First-principles data

According to PBEsol, the hcp Ru(0001) / AlAu2-terminated P21/m AuAl(101) junction (listed from the bottom up, matched at 10:2 surface cells, strained by up to 2.7%, each crystal's close-packed rows turned from the last one's by 8°) (remark: the same calculation in r2SCAN missed its lab check; an idealized interface) has a W$_{adh}$, AuAl on Ru of 3.40 J/m².
According to r2SCAN, a Si dangling bond (backed by three C) near the interface of SiO2 on the polar faces of 4H-SiC (0.8 Å into the 4H-SiC from interface 1, the Si face, (0001), of 4H-SiC against SiO2, total charge 0, reaction: Si-H + HCl → Si-Cl + H2) (remark: one path at one site in one model; not checked against measurements) has an E$_{a}$ (forward) of 1.43 eV, a reverse barrier of 1.22 eV and an energy difference between final and initial states, E$_{f}$ − E$_{i}$ of 0.20 eV.
At the r2SCAN+rVV10 level, the band of the Si-Cl stretch of Cl bonded to Si (one mode per cell) at the reacting site after the step SiH2Cl2(g) → SiH2Cl* + Cl* (at neighbouring atoms of two dimers in one row (bare Ge and bare Ge)) on Si(001)-(2×1):H surface (termination intact outside the sites involved) (2.4 nm² cell) (remark: not checked against measurements; this method's intensities are noisy on Si and Ge, and weak ones by twofold or more; the product may have lower forms) shows an out-of-plane IR intensity per cell of 19 km/mol.
At the HSE06 on r2SCAN+rVV10 geometries level, the 180° domain wall on (11-20) in wurtzite AlN (the armchair inversion boundary, at -3% biaxial strain across the polar axis) (remark: not checked against measurements; small changes of the gap are unreliable) shows a calculated E$_{g}$ (of a single domain, on the supercell's k-mesh) of 6.07 eV, a calculated E$_{g}$ (with the walls, on the supercell's k-mesh) of 6.10 eV, a valence-band edge shift with respect to the single domain of -0.03 eV and a CBM relative to the single-domain CBM of 0.00 eV.
At the HSE06 ΔSCF on r2SCAN geometries level, a Ga atom (with a share of the trapped electrons; neighbours O at 1.89, 1.91 and 1.95 Å; nearest metal Ga at 2.48 Å; 3.94 Å from the defect) at interstitial H (charge -1; as a hydroxyl; nearest metals Ga at 2.3 Å, Zn at 2.4 Å, Ga at 2.5 Å, Ga at 2.6 Å and Ga at 2.7 Å) in amorphous Ga-Zn oxide (Ga:Zn = 5:1) (remark: not checked against measurements; a learned potential made the glass; metals trap two of the electrons, and in HSE06 such forms are almost never as stable as charge +1; includes a lasting rearrangement of the glass; without the cell's charged background, about 0.2 eV higher per unit of positive charge) shows a Ga 2p core-level binding energy shift relative to the Ga average in the defect-free film of -0.48 eV.
At the r2SCAN level, an O atom (bonded to 2 In and 1 Ga; 2.40 Å from the defect) at interstitial H (charge +1; as a hydroxyl; nearest metals Zn at 2.5 Å, In at 2.7 Å, In at 2.8 Å, In at 3.2 Å and In at 3.2 Å) in amorphous 2:1:1 indium-gallium-zinc oxide (remark: not checked against measurements; a learned potential made the glass; without the cell's charged background, about 0.2 eV higher per unit of positive charge; with the core hole its sign may differ) shows an O 1s binding energy shift without final-state effects, relative to the O average in the defect-free film of -0.16 eV and an O 1s binding energy shift without final-state effects, relative to the same atom in the absence of the defect of 0.03 eV.
According to r2SCAN+rVV10, B3-type AlN with In at 8.33% cation-site occupancy (stress-free, one quasi-random Al44In4N48 cell) has a cell volume normalised by the number of cation sites of 21.51 Å3.
According to r2SCAN+rVV10, tetrakis(dimethylamido)molybdenum adsorbed on a full inhibitor layer of butanethiol (bound by BuSH → C4H9S* + ½ H2; 5.9 per nm²), less one molecule per cell, on bare Mo(110) (1.54 nm² cell) (remark: its electronic state is in doubt) has a shortest distance from the molecule's N to an inhibitor's H of 2.57 Å, a z-position of the precursor Mo relative to the top heavy atom of the undisturbed layer of 4.0 Å and a Bader charge of the adsorbate of 0.05 e.
At the PBEsol level, substitutional N adjacent to interstitial H in germanium (at the measured lattice, charge 0, C3v symmetry, local vibrational mode: the 3rd highest of 4) shows a vibrational wavenumber in the harmonic approximation using a cell with 64 sites and a single k point of 413 cm-1.
At the PBEsol on rescaled r2SCAN geometries level, a free-standing 0.23 nm thick (110) film of WSi2 [I4/mmm] (1 atomic layer, 300 K, current along [1-1-1]) (remark: not checked against measurements) shows a width-normalized ballistic conductance of 5.08 G₀/nm, a ballistic conductance per unit cross-sectional area of 1.73 ×10¹⁵ S/m², a ballistic conductance per area normalized to the bulk value of 10.3, a conductivity relative to bulk at the same constant relaxation time of 12.6 and a majority-spin fraction of the ballistic conductance of 40 %.
According to PBE0-D3(BJ) on r2SCAN+rVV10 geometries, the reaction Si-O + HF → Si-F + H-O of one molecule with one Si-O bond in low-density amorphous form of SiO$_{2}$ (at one 1.61 Å bond picked as typical, with the attacked Si bonded to 4 O, and the leaving O to 2 Si at an angle of 146° to the bond) (remark: the glass is a bond-switching model; the attacked bond doesn't fully break) has a calculated zone-centre energy gap of the cell at the reaction's saddle point of 8.26 eV and a calculated E$_{g}$(Γ) of the product cell of 8.13 eV.
According to LC-ωPBE-D3(BJ)/SMD//B3LYP-D4, H$_{2}$O$_{2}$-mediated cleavage of the Ta–N bond in aqueous solution (O–O bond preserved, oxidised tantalum nitride surface modelled as a TaO(OH)$_{2}$-NHTaO(OH)$_{2}$ cluster) (3 further explicit waters, etchant at 1 mol/L, a path on which the metal first binds the new group) (remark: this method missed its lab check; the change with temperature is unreliable; rough, as its top isn't a saddle; the metal has fewer neighbors than in many solids, so may react far more easily than its film; the metal may hold too few waters; ωB97M-V's barriers on metals are below measured ones; forms with a further bridge, which can be much lower, were left out) has a lg(k/s⁻¹) per bond from Eyring theory at 80 °C and c(etchant) = 1 mol/L of 7.9.
According to RPBE + defect scattering theory, interstitial N in lithium aluminide [Fd$\bar{3}$m] (remark: not checked against measurements; another form has nearly the same energy) has a Δρ$_{0}$/c in the dilute limit of 63.7 μΩ cm per at.%.
According to HSE06, Al$_{0.67}$Sc$_{0.33}$N (wurtzite), O content 12.5% of anion sites, compensating cation vacancies 4.17% of cation sites (stress-free, one quasi-random Al30Sc16N42O6 cell) (remark: the same calculation in r2SCAN+rVV10 missed its lab check) has a thickness-extensional coupling factor squared, k_t² of 21.9 %.
According to harmonic transition-state theory on RPBE//rev-vdW-DF2, the loss of one Br atom from adsorbed Al(CH$_{3}$)$_{3}$Br to the Al/Sc-terminated Al$_{3}$Sc(111) surface, leaving Al(CH$_{3}$)$_{3}$* and Br* (remark: an adsorbate has partly split) has a log10 of the forward rate coefficient in s⁻¹ at 200 °C of 11.3, a log10 of the forward rate coefficient in s⁻¹ at 300 °C of 11.5 and a log10 of the forward rate coefficient in s⁻¹ at 400 °C of 11.6.
At the RPBE + harmonic transition-state theory on rescaled r2SCAN geometries and vibrations level, H interstitial migration in tantalum carbide [Fm$\bar{3}$m] (no tunneling) (remark: not checked against measurements; most of the impurity would be trapped at vacancies, so a measured diffusivity would be lower) shows a common logarithm of the diffusion constant in m² s⁻¹ at 100 °C of -10.1, a common logarithm of the diffusion constant in m² s⁻¹ at 400 °C of -8.5, a common logarithm of the diffusion constant in m² s⁻¹ at 800 °C of -7.7, an activation energy for diffusion from the Arrhenius slope at 400 °C of 0.28 eV and a log10 of the diffusion pre-exponential factor D$_{0}$ (m²/s) at 400 °C of -6.4.
According to ωB97M-V//ωB97X-D3(BJ), the gas-phase dissociation SnMe2(iPr) → SnMe(iPr) + CH3 (remark: not checked against measurements) has an energy required to break the bond at T = 0 K of 1.74 eV.
At the LDA level, Ti-alloyed polar Pca2₁ ZrO$_{2}$ with Ti on 6.25% of cation sites ((111) film at -3% biaxial strain, one quasi-random Zr30Ti2O64 cell) (remark: not checked against measurements) shows a calculated E$_{g}$ (counting any defect levels) of 3.14 eV.
According to r2SCAN, CaAu$_{4}$Cd$_{2}$ [I4/mmm] (r2SCAN structure) has a resistivity–mean free path product for transport along a, constant-λ approximation of 15.3 ×10⁻¹⁶ Ω m², a c-axis ρ₀λ figure of merit in the constant-mean-free-path approximation of 17.2 ×10⁻¹⁶ Ω m² and a ratio λ/⟨σ⟩ of mean free path to direction-averaged conductivity (constant λ) of 15.9 ×10⁻¹⁶ Ω m².
According to LAK ΔSCF on r2SCAN geometries, an O atom (neighbours Ga at 1.86 Å (which has 4 O), Zn at 1.94 Å (4 O), In at 2.32 Å (6 O), In at 2.40 Å (6 O)) in amorphous InGaZnO4 of low density (5.53 g/cm³) (defect-free, quenched sample 4) (remark: not checked against measurements; a learned potential made the glass) has an O 1s core-level binding energy shift relative to the O average in the defect-free film of -0.01 eV.
According to scalar-relativistic r2SCAN, an isolated pair of neutral B and Zr atoms (lowest electronic state found, the interaction energy over the bare nuclei's repulsion) (remark: not checked against measurements; r2SCAN's free Zr atom has a configuration that isn't the lowest in CCSD(T)) has a φ(r = 1.3 Å) of 0.00285, a φ(r = 1.4 Å) of 0.00134, a φ(r = 1.5 Å) of 0.000250, a φ(r = 1.6 Å) of -0.000517 and a φ(r = 1.8 Å) of -0.00141.
At the r2SCAN+rVV10 level, the reaction 1/2 F2(g) → F(surface) on initially bare diamond(100), with symmetric dimers (2×1), after adsorbing 15.8 F per nm² (1.01 nm² cell) (remark: this method missed its lab check on metals; r2SCAN+rVV10's magnetism here may be an artefact) shows a mean energy change of the reaction on going from zero to this coverage of -3.81 eV and an average reaction energy from 11.9 per nm² to this coverage of -3.64 eV.
According to HSE06 + transition-state theory with a kT/h prefactor, Si dangling-bond defect of the Si_2O≡Si type near the interface of Al$_{2}$O$_{3}$ on Si(001) (0.6 Å into the Si from interface 2, the lower (001) face of Si against Al2O3, total charge +1, reaction: Si-H + H on an anion → bare Si + H2) (remark: one path at one site in one model; this method missed its lab check) has a log10(k$_{rev}$/s⁻¹) with zero-point energy correction at 125 °C of 8.6 and a log10(k$_{rev}$/s⁻¹) with zero-point energy correction at 400 °C of 10.6.
At the ωB97M-V//ωB97X-D3(BJ) level, the gas-phase dissociation Ti(NMe2)(OH)⁻ → Ti(NMe2) + OH⁻ (remark: not checked against measurements; a ground state's spin is unsure) shows a dissociation energy at 0 K of 3.95 eV.
According to rev-vdW-DF2//r2SCAN+rVV10, the reaction BH3(g) → BH2* + H* (dissociative adsorption) at neighbouring atoms of two dimers in one row (bare Ge and bare Ge) on 2×1 reconstruction of the clean Si(001) surface (2.36 nm² cell) (remark: not checked against measurements) has an energy of adsorption before reaction, with negative values for bound states of -1.63 eV, an E(product) − E(separated reactants) of -0.87 eV and a reaction energy at the most stable site found, from separated reactants to product of -1.68 eV.
According to ωB97M-V/SMD//B3LYP-D4 with 12 explicit outer waters, [Cd(H$_{2}$O)$_{7}$]²⁺ + C$_{2}$H$_{2}$N$_{3}$⁻ = [Cd(C$_{2}$H$_{2}$N$_{3}$)(H$_{2}$O)$_{5}$]⁺ + 2 H$_{2}$O (aqueous) (ligand, in any protonation state: 1,2,4-triazole) (remark: this method missed its lab check; the method's mean absolute error on like measurements is 1.8 log units) has a log stability constant (log₁₀ K) at 25 °C of 5.8 and a standard-state reaction Gibbs free energy (25 °C) of -33.2 kJ mol⁻¹.
At the RPBE on rescaled rev-vdW-DF2 geometries level, substitutional Si at the Al site 2.1 Å below the Al/Co-terminated CoAl(110) surface (remark: the same calculation in rev-vdW-DF2 missed its lab check on pure metals) shows a formation energy of substitutional Si on the Al site (referenced to the elemental solids) of -0.27 eV and a seg. energy (ref. like site at depth 4.1 Å, negative favors this site) of -0.21 eV.
According to r2SCAN on r2SCAN+rVV10 geometries, the reaction Si-N + H2O → Si-OH + H-N of one molecule with one Si-N bond in amorphous SiBCN containing 8 atomic percent hydrogen (modeled as Si$_{28}$B$_{24}$N$_{54}$C$_{8}$H$_{10}$) (at one 1.84 Å bond picked for a low transition state, with the attacked Si bonded to 4 N, and the leaving N to 3 Si at angles of 108° and 129° to the bond) (remark: the same calculation in r2SCAN+rVV10 missed its lab check on reaction energies; the glass is a bond-switching model; this glass's gap and easiest reactions may be those of defects) has a ΔE$_{rxn}$ (vs. free molecule + empty glass, negative = favourable) of -1.99 eV.
According to HSE06, an O vacancy in amorphous In-Ga-Zn oxide (In:Ga:Zn = 2:1:3) (remark: a learned potential made the glass; not checked against measurements; the RPA puts such levels lower in energy; some of its traps are shallow in r2SCAN, and may ionise in a larger cell) has a SD over samples of the (+2/0) charge-transition level between the most stable sites of each charge of 0.17 eV.
According to rev-vdW-DF2, a layer of adsorbed SiH on Si-terminated ZrSi$_{2}$(021) (lattice parameters c < a < b) (0.92 nm² cell) (remark: not checked against measurements; the surface itself rearranges) has an E$_{f}$ per adsorbate at 13.1 nm⁻² (average, referenced to SiH$_{4}$(g) and H$_{2}$(g)) of -0.27 eV and an E$_{f}$ per adsorbate at 14.2 nm⁻² (average, referenced to SiH$_{4}$(g) and H$_{2}$(g)) of -0.15 eV.
At the r2SCAN+rVV10 level, polar orthorhombic ZrO$_{2}$ (space group Pca2_1) with compensating V_O on 1.56% of O sites and La on 6.25% of cation sites, the dopants filling adjacent cation planes normal to the b axis in turn (stress-free, Zr30La2O63 cell, uniform polarization reversal with oxygen crossing the cation planes, through Pbcm) (remark: not checked against measurements) shows an energy barrier to polarisation reversal, ΔE$_{b}$ of 131.5 meV per formula unit, an energy difference between the reversed and initial states at fixed dopant positions of -0.1 meV per formula unit and a P$_{s}$ = ΔP/2 along the c axis of 65.8 μC cm⁻².
According to transition-state theory on r2SCAN+rVV10, the reaction [C4H9S]* + MoCl5 → Cl* + [C4H9S]MoCl4 at a full inhibitor layer of butanethiol (bound by BuSH + OH* → C4H9S* + H2O; 5.7 per nm²), less one molecule per cell, on OH-covered wurtzite CoO(0001) (5.7 bridging OH/nm²) as a model for the native oxide on Co (1.40 nm² cell, gas at 10 Pa) (remark: not checked against measurements; from a constrained structure, not a true saddle; in the adsorbed product the ligand only bridges to the surface; its electronic state is in doubt; other bonds change too; the adsorbed precursor is ionized, so this holds only at about one per cell; the top may be a constrained point on the way into the layer; with estimated vibrations) has a base-10 logarithm of the per-site net rate in s⁻¹ at 250 °C, assuming no competing reactions of -1.0, a base-10 logarithm of the per-site net rate in s⁻¹ at 400 °C, assuming no competing reactions of -0.8 and a base-10 logarithm of the per-site net rate in s⁻¹ at 550 °C, assuming no competing reactions of -0.7.